Calculated properties

According to r2SCAN+U shifted to the HSE06 gap, monoclinic B4Mo3O12Pb (C2, #5) has a long-wavelength index of refraction of 2.11, a high-frequency dielectric constant of 4.46, an index of refraction n for 589 nm light of 2.09, a long-wavelength birefringence of 0.115, a birefringence Δn at 589 nm of 0.122 and a direct-transition absorption onset at α = 1 × 10⁴ cm⁻¹ of 1.09 eV.
According to r2SCAN+rVV10 shifted to the HSE06 gap, rhombohedral CeK3Se8Y3 (R-3m, #166) has a long-wavelength index of refraction of 2.28, a high-frequency dielectric constant of 5.19, an index of refraction n for 589 nm light of 2.50, a long-wavelength birefringence of 0.201, a birefringence Δn at 589 nm of 0.351 and a direct-transition absorption onset at α = 1 × 10⁴ cm⁻¹ of 2.42 eV.
At the r2SCAN+rVV10 shifted to the HSE06 gap level, triclinic C11H17ClPd (P-1, #2) shows a long-wavelength index of refraction of 1.81, a high-frequency dielectric constant of 3.29, an index of refraction n for 589 nm light of 1.86, a long-wavelength birefringence of 0.141, a birefringence Δn at 589 nm of 0.171 and an Abbe number of 27.
At the r2SCAN shifted to the HSE06 gap level, CuPaBO5 (C2/c) shows a long-wavelength index of refraction of 2.05, a high-frequency dielectric constant of 4.22, an index of refraction n for 589 nm light of 2.10, a long-wavelength birefringence of 0.129, a birefringence Δn at 589 nm of 0.142 and an Abbe number of 30.
At the r2SCAN shifted to the HSE06 gap level, hexagonal Cs2H9Re (P-62m, #189) shows a long-wavelength index of refraction of 1.70, a high-frequency dielectric constant of 2.90, an index of refraction n for 589 nm light of 1.73, a long-wavelength birefringence of 0.008, a birefringence Δn at 589 nm of 0.008 and an Abbe number of 39.
At the r2SCAN+U shifted to the HSE06 gap level, tetragonal Ca4CoO14Si4Zn (P-4, #81) shows a long-wavelength index of refraction of 1.69, a high-frequency dielectric constant of 2.85, an index of refraction n for 589 nm light of 1.71, a long-wavelength birefringence of 0.004, a birefringence Δn at 589 nm of 0.003 and an Abbe number of 55.
At the r2SCAN+rVV10 shifted to the HSE06 gap level, orthorhombic CdCu2Se2SiTe2 (Fmm2, #42) shows a long-wavelength index of refraction of 2.97, a high-frequency dielectric constant of 8.80, an index of refraction n for 589 nm light of 3.31, a long-wavelength birefringence of 0.123, a birefringence Δn at 589 nm of 0.149 and a direct-transition absorption onset at α = 1 × 10⁴ cm⁻¹ of 1.31 eV.
At the r2SCAN+rVV10 shifted to the HSE06 gap level, Cs2NdTmSe4 (P2/m) shows a long-wavelength index of refraction of 2.29, a high-frequency dielectric constant of 5.25, an index of refraction n for 589 nm light of 2.45, a long-wavelength birefringence of 0.083, a birefringence Δn at 589 nm of 0.118 and a direct-transition absorption onset at α = 1 × 10⁴ cm⁻¹ of 3.08 eV.
According to r2SCAN shifted to the HSE06 gap, monoclinic BIN2Sr2 (P21/m, #11) has a long-wavelength index of refraction of 1.90, a high-frequency dielectric constant of 3.62, an index of refraction n for 589 nm light of 1.95, a long-wavelength birefringence of 0.077, a birefringence Δn at 589 nm of 0.086 and an Abbe number of 26.
At the r2SCAN+rVV10 shifted to the HSE06 gap level, monoclinic BaCd2K2Te4 (C2/m, #12) shows a long-wavelength index of refraction of 2.40, a high-frequency dielectric constant of 5.76, an index of refraction n for 589 nm light of 2.71, a long-wavelength birefringence of 0.092, a birefringence Δn at 589 nm of 0.223 and a direct-transition absorption onset at α = 1 × 10⁴ cm⁻¹ of 2.19 eV.
At the r2SCAN shifted to the HSE06 gap level, trigonal INiO6Y (P312, #149) shows a long-wavelength index of refraction of 1.91, a high-frequency dielectric constant of 3.66, an index of refraction n for 589 nm light of 1.95, a long-wavelength birefringence of 0.066, a birefringence Δn at 589 nm of 0.074 and an Abbe number of 38.
At the r2SCAN+U+rVV10 shifted to the HSE06 gap level, CsCo4Cl8 (P3) shows a long-wavelength index of refraction of 2.44, a high-frequency dielectric constant of 5.94, an index of refraction n for 589 nm light of 1.78, a long-wavelength birefringence of 1.425, a birefringence Δn at 589 nm of 0.508 and a direct-transition absorption onset at α = 1 × 10⁴ cm⁻¹ of 0.61 eV.
According to r2SCAN+rVV10 shifted to the HSE06 gap, AgAlSiTe4 (I-4) has a long-wavelength index of refraction of 2.90, a high-frequency dielectric constant of 8.40, an index of refraction n for 589 nm light of 3.31, a long-wavelength birefringence of 0.003, a birefringence Δn at 589 nm of 0.003 and a direct-transition absorption onset at α = 1 × 10⁴ cm⁻¹ of 2.50 eV.
According to r2SCAN shifted to the HSE06 gap, Ag3GeF9 (C2/c) has a long-wavelength index of refraction of 2.70, a high-frequency dielectric constant of 7.27, an index of refraction n for 589 nm light of 1.30, a long-wavelength birefringence of 1.692, a birefringence Δn at 589 nm of 1.333 and a direct-transition absorption onset at α = 1 × 10⁴ cm⁻¹ of 1.08 eV.
At the r2SCAN+rVV10 shifted to the HSE06 gap level, tetragonal CsI2Rb (P4/mmm, #123) shows a long-wavelength index of refraction of 1.83, a high-frequency dielectric constant of 3.36, an index of refraction n for 589 nm light of 1.88, a long-wavelength birefringence of 0.003, a birefringence Δn at 589 nm of 0.003 and an Abbe number of 26.
At the r2SCAN+U shifted to the HSE06 gap level, orthorhombic CaCr2O4 (Cmcm, #63) shows a long-wavelength index of refraction of 2.11, a high-frequency dielectric constant of 4.46, an index of refraction n for 589 nm light of 2.16, a long-wavelength birefringence of 0.027, a birefringence Δn at 589 nm of 0.031 and an Abbe number of 30.
At the r2SCAN+U shifted to the HSE06 gap level, rhombohedral Fe2O6ScTi (R3, #146) shows a long-wavelength index of refraction of 2.30, a high-frequency dielectric constant of 5.30, an index of refraction n for 589 nm light of 2.48, a long-wavelength birefringence of 0.040, a birefringence Δn at 589 nm of 0.057 and a direct-transition absorption onset at α = 1 × 10⁴ cm⁻¹ of 2.55 eV.
At the r2SCAN+rVV10 shifted to the HSE06 gap level, monoclinic C13H12N4O2 (P21/m, #11) shows a long-wavelength index of refraction of 1.88, a high-frequency dielectric constant of 3.55, an index of refraction n for 589 nm light of 2.04, a long-wavelength birefringence of 0.668, a birefringence Δn at 589 nm of 0.962 and a direct-transition absorption onset at α = 1 × 10⁴ cm⁻¹ of 2.41 eV.
At the r2SCAN shifted to the HSE06 gap level, monoclinic CeMgNa2S4 (P2/m, #10) shows a long-wavelength index of refraction of 2.32, a high-frequency dielectric constant of 5.37, an index of refraction n for 589 nm light of 2.57, a long-wavelength birefringence of 0.234, a birefringence Δn at 589 nm of 0.357 and a direct-transition absorption onset at α = 1 × 10⁴ cm⁻¹ of 2.42 eV.
At the r2SCAN+rVV10 shifted to the HSE06 gap level, BaYCuTe3 (P21/m) shows a long-wavelength index of refraction of 2.75, a high-frequency dielectric constant of 7.55, an index of refraction n for 589 nm light of 3.14, a long-wavelength birefringence of 0.126, a birefringence Δn at 589 nm of 0.278 and a direct-transition absorption onset at α = 1 × 10⁴ cm⁻¹ of 1.96 eV.
According to r2SCAN+rVV10 shifted to the HSE06 gap, BaCa2CdCl8 (P2/m) has a long-wavelength index of refraction of 1.71, a high-frequency dielectric constant of 2.91, an index of refraction n for 589 nm light of 1.73, a long-wavelength birefringence of 0.025, a birefringence Δn at 589 nm of 0.026 and an Abbe number of 42.
According to r2SCAN+rVV10 shifted to the HSE06 gap, cubic Br6Cs2PbZn (Fm-3m, #225) has a long-wavelength index of refraction of 2.03, a high-frequency dielectric constant of 4.12, an index of refraction n for 589 nm light of 2.13, an Abbe number of 12, a direct-transition absorption onset at α = 1 × 10⁴ cm⁻¹ of 3.43 eV and a theoretical absorption onset energy minus bandgap of 0.85 eV.
At the r2SCAN+rVV10 shifted to the HSE06 gap level, monoclinic O2Pb2SrTe (P21/m, #11) shows a long-wavelength index of refraction of 2.77, a high-frequency dielectric constant of 7.69, an index of refraction n for 589 nm light of 3.32, a long-wavelength birefringence of 0.371, a birefringence Δn at 589 nm of 0.900 and a direct-transition absorption onset at α = 1 × 10⁴ cm⁻¹ of 2.25 eV.
According to r2SCAN+rVV10 shifted to the HSE06 gap, triclinic BrH12N7P2 (P-1, #2) has a long-wavelength index of refraction of 1.66, a high-frequency dielectric constant of 2.76, an index of refraction n for 589 nm light of 1.68, a long-wavelength birefringence of 0.060, a birefringence Δn at 589 nm of 0.062 and an Abbe number of 52.